Simulation summary

Within ωB97M-V//ωB97X-D3(BJ), dissociative electron attachment to gas-phase C2F5 forming CF2⁻ and CF3 (parent molecule: pentafluoroethyl radical) (remark: not checked against measurements) is found to have a 0 K thermochemical limit for the reaction of 2.23 eV.
Within r²SCAN+rVV10, the reaction O-Sn(NMe2)3* + O3 → O-Sn(NMe2)2(NMeCH2-OOOH)* (oxidant's insertion; following O-H* + Sn(NMe2)4 → O-Sn(NMe2)3* + HNMe2; the grafted Sn is bonded to one O of the surface) on alpha-cristobalite SiO2 (101) surface, single silanol coverage 4.9 /nm² (lateral cell area of 1.63 nm²) is found to have a ΔE_ZPE of the TS with respect to the separated reactants of -0.09 eV and a ZPE contribution to the overall reaction energy, from the separated reactants to the product of 0.14 eV.